First-principles data

Sr4Fe4O11 (Cmmm), S substituting for O (site 1 of 3), 1 in 22 by DFT (r2SCAN) (remark: not the ground state) => cell parameter a 7.820 Å, b lattice parameter 11.00 Å, c lattice constant 5.482 Å, average bond length at the dopant site (2 nearest neighbors) 2.205 Å, per-atom volume change ΔV/V0 2.871 %
η-Fe5Si3, In substituting for Fe (In_Fe) (15-fold site), substituted fraction x = 1/20 by DFT-PBEsol (remark: doubtful) => total magnetization of the cell 25.38 μ_B
tetragonal Ta4VC5 (I4/mmm, no. 139), N substituting for C (N_C) (next to 6 Ta), substituted fraction x = 1/25 by hybrid DFT (HSE06) (remark: doubtful: the cells may differ in a second way, such as a distortion that only some of them made, so their differences needn't come from the stated change) => DOS within ~0.4 eV of EF 0.316 states/eV per atom
orthorhombic Ta5NbW6 (Immm, no. 71) by DFT-PBEsol => ΘD (elastic) 278.8 K
La2PbSnO6 (R3), neutral Pb vacancy, 40-atom cell, from the pure elements by r2SCAN+D3(BJ) (remark: doubtful: it includes the strain energy of another functional's geometry) => E_f 3.00 eV
tetragonal CaB2C2 (I4/mcm, no. 140), Na substituting for Ca (Na_Ca), substituted fraction x = 1/8 by hybrid DFT (HSE06) (remark: doubtful: it includes the strain energy of another functional's geometry) => substitution energy 3.02 eV
orthorhombic MoRu3Ni2 (Amm2, no. 38), (010)-oriented surface, 8.0 Å thick layer by DFT-PBEsol => calculated energy gap 0.00 eV
La4SnPb3O4 (I4mm) by DFT (r2SCAN) => atomic volume 24.1 Å³ per atom
L21 TaCo2Al, As substituting for Al (As_Al), substituted fraction x = 1/8 by r2SCAN+rVV10 => substitution energy 1.35 eV
orthorhombic In2TiO5 (indium titanate) (Cmcm, no. 63), N substituting for O (N_O) (2-fold site), substituted fraction x = 1/30 by DFT (r2SCAN) => cell parameter a 3.908 Å, b lattice parameter 10.63 Å, c lattice constant 10.32 Å, average bond length at the dopant site (2 nearest neighbors) 2.082 Å, per-atom volume change ΔV/V0 0.392 %
rhombohedral CoSnF6 (R-3, no. 148), (10-10)-oriented surface, 7.6 Å thick layer by hybrid DFT (HSE06) (remark: doubtful: it includes the strain energy of another functional's geometry) => γ_surf 0.72 J m⁻²
tetragonal Ag2HgGeS4 (I-42m, no. 121), Se substituting for S (Se_S), substituted fraction x = 1/16 by RS-DDH+SOC => calculated widest band gap in the vicinity of the Fermi level 1.040 eV, calculated HOMO-LUMO energy gap ΔEHL 1.040 eV
orthorhombic Sr5Pb3O8 (Imm2, no. 44) by hybrid DFT (HSE06) (remark: doubtful: it includes the strain energy of another functional's geometry) => mixing enthalpy with respect to Pbcm PbO and Pbcm SrO 41.44 meV atom⁻¹
orthorhombic SrCa2As2P (Amm2, no. 38) by vdW-DF-cx (remark: doubtful: the gap is so narrow that the bands may be crossed or inverted) => calculated energy gap 0.04 eV
Cd2Zn3S4Se (I-4m2) by Stillinger-Weber (force field) => wavenumber of the lowest-lying optical phonon at the Brillouin zone centre (negative if imaginary) 62.44 cm⁻¹
tetragonal La2Cu2O5 (P4_2/m, no. 84) by hybrid DFT (HSE06) => DOS within ~0.4 eV of EF 0.261 states/eV per atom
orthorhombic InGa5P3As3 (Pmm2, no. 25), neutral As-on-Ga antisite (As_Ga) (next to 4 As), 24-atom supercell, referenced to the pure elements by SOGGA => E_f 2.06 eV
monoclinic HfZrS3Se (C2/m, no. 12), nanosheet, 5 ML by r2SCAN+D3(BJ) => hole effective mass mh* harmonically averaged over directions 0.248 m_0
monoclinic dicopper tin trisulfide, Ni substituting for Cu (Ni_Cu) (site 2 of 2), substituted fraction x = 1/12 by DFT (r2SCAN) => substitution energy 0.32 eV
hexagonal V2Cl3Br3 (P-62m, no. 189), Ti substituting for vanadium (Ti_V), dopant: Ti, 25% by SCAN+rVV10 => DOS within ~0.4 eV of EF 0.376 states/eV per atom, DOS spin polarization near EF 98.51 %, total magnetization of the cell 7 μ_B, highest spin moment of any atom 2.136 μ_B
rhombohedral Li4CdP2 (R-3m, no. 166), neutral vacant Li site (Va_Li) (6-fold site), 28-atom supercell by SCAN (remark: doubtful) => total magnetization of the cell 0.261 μ_B, highest spin moment of any atom 0.036 μ_B
trigonal Ag3Cu2Al (P3m1, no. 156), neutral vacant Cu site (Va_Cu) (site 1 of 2), 24-atom supercell, referenced to the pure elements by DFT (r2SCAN) (remark: doubtful) => E_f 0.89 eV
rhombohedral Ag6Cu (R-3, no. 148), neutral Ne interstitial defect (Ne_i), 28-atom supercell by r2SCAN+D3(BJ)-ATM => DOS within ~0.4 eV of EF 0.250 states/eV per atom
orthorhombic TaNb2Mo3 (Cmmm, no. 65), (010)-oriented surface, 6.9 Å thick layer by PET-OMat-S (machine-learned potential) => γ_surf 2.46 J m⁻²